First-principles data

hydroxylated monoclinic HfO2(001) surface (7.6 bridging OH/nm²), surface O atom (bonded to H and 2 Hf; donating an H bond to O; 0.3 Å below the adsorbate-free surface's top heavy atom) beside reacted HBr (split into Br (on Hf) and H (on O)), areal coverage of 0.95 per square nanometer / r2SCAN ΔSCF on r2SCAN+rVV10 geometries (remark: its lab check passed, but had no case like this; other products may be lower) / core-level O 1s binding energy (from the vacuum level of the adsorbate-free surface, calibrated to one measured line): 536.23 eV / core-level O 1s binding-energy shift (relative to the substrate's own line): 0.93 eV / initial-state part of the O 1s shift (relative to the substrate's own line): 0.13 eV / final-state (screening) part of the O 1s shift (relative to the substrate's own line): 0.80 eV